- Ba3MoO6(11-1) surface (P21/c): r²SCAN+U γ_surf 0.6 J m⁻²